TiZrGe2O8 (#71) by GGA-PBE (remark: doubtful: it includes the strain energy of another functional's geometry) → formation enthalpy -2.32 eV/atom
Sc3AlO6 (R3) by GGA-PBEsol → formation enthalpy -3.44 eV/atom
CdGeI4 (#6), free-standing 2D crystal, 1-layer by PBE+D3(BJ) → formation enthalpy -0.70 eV/atom
HfGe2Si3N8 (#8) by revTPSS (remark: doubtful: it includes the strain energy of another functional's geometry) → formation enthalpy -0.64 eV/atom
WNbSe4 (#8), free-standing 2D crystal, 1-layer by PET-OMat-S (machine-learned potential) (remark: doubtful: it includes the strain energy of another functional's geometry) → formation enthalpy -0.71 eV/atom
Pb3Sr (#221) by MACE-MPA-0 (machine-learned potential) → formation enthalpy -0.35 eV/atom
As2Sb2SeTe2S3, sheet by GGA-PBEsol → formation enthalpy -0.08 eV/atom
V3B4 (#71) by PET-MAD-S 1.6 (machine-learned potential) → formation enthalpy -0.89 eV/atom; vs measured: formation enthalpy = -486.6 kJ/mol, or -0.72047 eV/atom (298 K)
Al4AsP3 (P-43m) by PET-MAD-S 1.6+D3(BJ) (machine-learned potential) → formation enthalpy -0.68 eV/atom
ilmenite cadmium metastannate by DFT-LDA → formation enthalpy -1.60 eV/atom
Al2GaInSb4 (#6) by DFT-LDA → formation enthalpy -0.14 eV/atom
TiHf3Si2Ge2 (#69) by GGA-PBE → formation enthalpy -0.44 eV/atom